Computed values

## Mo (Im-3m), adsorbed atomic Br on the (110) surface, unreconstructed, with the step along [1-11], on the vicinal (5 4 -1) surface with terraces 11.5 Å wide, one Br per 8.1 Å of step, with Br at the step, bonded to 2 Mo of the step's edge and 1 Mo of the terrace
RPBE on rescaled PBEsol geometries results
remark: not checked against measurements
relative energy ΔE with respect to the most favorable terrace site: -0.12 eV

## Rh (Fm-3m, #225), atomic nitrogen adsorbed on the (111) surface, unreconstructed, with the B step (close-packed, with a triangular microfacet), on the vicinal (332) surface with terraces 12.3 Å wide, one N per 8.0 Å of step, with N at the step, in an hcp hollow, bonded to 1 Rh of the step's edge and 2 Rh of the terrace
PBEsol results
remark: not checked against measurements
relative energy ΔE with respect to the most favorable terrace site: 0.10 eV

## N1 Ti1 (Fm-3m, #225), atomic carbon adsorbed on the (100) surface, unreconstructed, with the step along [010], on the vicinal (501) surface with terraces 10.5 Å wide, one C per 8.4 Å of step, with C in the terrace's middle, bonded to 1 N of the terrace
RPBE on rescaled PBEsol geometries results
remark: not checked against measurements; a single point with large forces left, so relaxing it would change the energy; the surface rearranges with the guest at the step, so a lower structure may exist
relative energy ΔE with respect to the most favorable terrace site: 0.00 eV

## Ir (Fm-3m, #225), atomic hydrogen adsorbed on the (111) surface, unreconstructed, with the B step (close-packed, with a triangular microfacet), on the vicinal (332) surface with terraces 12.5 Å wide, one H per 8.1 Å of step, with H in the terrace's middle, in an hcp hollow, bonded to 3 Ir of the terrace
PBEsol results
remark: not checked against measurements
relative energy ΔE with respect to the most favorable terrace site: 0.03 eV